Simulation summary

r2SCAN meta-GGA run on LaMnO₆Sb (space group Pna2₁, No. 33) finished: theoretical bandgap = 1.92 eV
AMSET (on r²SCAN's bands) run on P₂Se₃ (space group P2₁/c, No. 14) finished: μn (photodiode) = 31.3 cm²/(V s), photodiode hole mobility μh = 16.3 cm²/(V s)